compound; space group; theory; energy of formation [eV/atom]
ordered Rb₀.₅Cs₂.₅P; P3m1; PET-OMat-S (machine-learned potential); -0.15
Ti3Nb3C4N2; P4mm; r2SCAN+SOC; -1.12